{"formula": "SnIn₂CdO₆", "sg": "R3", "xc": "hybrid DFT (HSE06)", "cell volume per atom [A^3/atom]": 12.7}
{"formula": "VYO₄", "sg": "I4₁/amd", "xc": "r²SCAN, quasi-harmonic to first order", "direction-averaged linear expansion coefficient αL(300 K) computed with the r2SCAN functional [ppm/K]": 3.5, "mean αL (r²SCAN, 300–1000 K) [ppm/K]": 4.5, "r2SCAN Grüneisen parameter γ at 300 K": 0.62, "r2SCAN thermal pressure coefficient at 300 K [MPa/K]": 1.43, "measured": "linear thermal expansion coefficient 7.3 10⁻⁶/K"}
{"formula": "MoVSr₂O₆", "sg": "P4/mmm", "xc": "r²SCAN, for the best-conducting or the mean polarisation", "lowest plasmon energy for the electric field along the most conductive direction or averaged over directions [eV]": 2.11}
{"formula": "HgCl₂", "sg": "Cmce", "case": "temperature: 600, bands: hse06, doping: 21", "xc": "Boltzmann transport with scattering in proportion to the density of states (r²SCAN's bands fitted to HSE06's, with spin-orbit coupling)", "Seebeck coefficient α with DOS-proportional scattering at a p-type doping level of 10²¹ cm⁻³ and 600 K [uV/K]": 162}
{"formula": "Zr₃LiN₄", "sg": "I4/mmm", "xc": "DFT (r2SCAN)", "modulus of rigidity (G) [GPa]": 160, "E-modulus [GPa]": 388}
{"formula": "spinel Al₂ZnS₄", "xc": "DD-RSH-CAM with spin-orbit coupling", "calculated lowest direct band-to-band transition energy minus band gap in DD-RSH-CAM [eV]": 0.00}
{"formula": "Nb6InSi", "sg": "F4132", "xc": "linear response in r²SCAN", "electron-phonon mass enhancement parameter λ": 1.56}
{"formula": "Sr₃C₆F₅", "sg": "P-6m2", "xc": "DFT (r2SCAN)", "minimum ħω_p over polarizations [eV]": 0.10, "middle principal plasma frequency normalised by the highest": 1, "solar absorptivity of a planar surface [%]": 51, "visible light transmittance of a film 10 nm thick [%]": 99, "localized surface plasmon resonance quality factor −ε1/ε2 at 633 nm": 0.22, "reflectance at 633 nm [%]": 60}
{"formula": "ZnMg₂F₆", "sg": "P4₂/mnm", "xc": "DFT (r2SCAN)", "modulus of rigidity (G) [GPa]": 49, "E-modulus [GPa]": 127}
{"formula": "MnTe2O5", "sg": "Pbcn", "xc": "r²SCAN+U", "K0 [GPa]": 59}
{"formula": "BiZn₂Sb₃", "sg": "P2₁/c", "case": "(001) facet", "xc": "DFT (r2SCAN)", "surface formation energy [J/m^2]": 0.35}
{"formula": "Ga₂In₅", "sg": "Ibam", "xc": "DFT (r2SCAN)", "width of the energy window where the principal components of Re ε differ in sign [eV]": 0.00, "C* value in CIELAB colour space": 0.0, "CIE 1976 lightness (L*)": 96, "a* (redness/greenness)": 0.00, "b*": 0.0, "minimum ħω_p over polarizations [eV]": 6.33}
{"formula": "Be₂SrSi₂O₇", "sg": "Pmn2₁", "xc": "r²SCAN, static, by perturbation theory", "maximum static SHG coefficient for parallel polarizations [pm/V]": 0.48, "powder-averaged static SHG coefficient [pm/V]": 0.37}
{"formula": "MgSc₂O", "sg": "R-3m", "xc": "phonons alone in r²SCAN, at 300 K", "electron mean free path λ at 300 K (r2SCAN, with any SOC correction) [nm]": 4.6, "resistivity due to phonon scattering at 300 K, calculated with the r2SCAN functional and any correction for spin-orbit interaction [μΩ·cm]": 49.83}
{"formula": "ordered Hg₀.₅Cd₀.₅S₂", "sg": "P2₁/c", "xc": "r²SCAN+rVV10", "crystal density [g/cm^3]": 5.70, "energy relative to the most stable decomposition products [meV/atom]": 70, "crystal binding energy relative to isolated atoms [eV/atom]": 2.67}
{"formula": "HfMgS₃", "sg": "R-3", "xc": "DFT (r2SCAN)", "cell volume per atom [A^3/atom]": 20.8}
{"formula": "MnLaB₄", "sg": "Cmmm", "case": "(110) facet", "xc": "DFT (r2SCAN)", "surface formation energy [J/m^2]": 1.98}
{"formula": "CsRb3Ir4Ta4O24", "sg": "C2", "xc": "DFT (r2SCAN)", "maximum magnetic moment on an individual atom [Bohr magnetons]": 1.06, "μ_0M_s [T]": 0.00, "energy change from FM to the most stable non-FM ordering [meV per magnetic atom]": -5}
{"formula": "Cu₃TeSe₂", "sg": "Imm2", "xc": "DFT (r2SCAN)", "cell volume per atom [A^3/atom]": 21.6}
{"formula": "InMg₂LiS₄", "sg": "P2/m", "xc": "hybrid DFT (HSE06)", "calculated Eg^dir [eV]": 1.45}
{"formula": "Co₂CsAs₂", "sg": "I4/mmm", "xc": "DFT (r2SCAN)", "crystal density [g/cm^3]": 6.20, "energy relative to the most stable decomposition products [meV/atom]": -37, "crystal binding energy relative to isolated atoms [eV/atom]": 3.53, "Fermi-level density of states [per eV per atom]": 0.35}
{"formula": "LiY2MgSn2Bi2", "sg": "P-4m2", "xc": "r²SCAN+rVV10, for the best-conducting or the mean polarisation", "remark": "above a zero of ε1 at 1.20 eV that is too damped to count", "lowest plasmon energy for the electric field along the most conductive direction or averaged over directions [eV]": 13.75}
{"formula": "Al₉Ni₃Dy", "sg": "R32", "case": "(0001) facet, without spin polarization", "xc": "DFT (r2SCAN)", "surface formation energy [J/m^2]": 1.60}
{"formula": "AlYLiB₆", "sg": "Pmma", "xc": "DFT (r2SCAN)", "modulus of rigidity (G) [GPa]": 145, "E-modulus [GPa]": 339}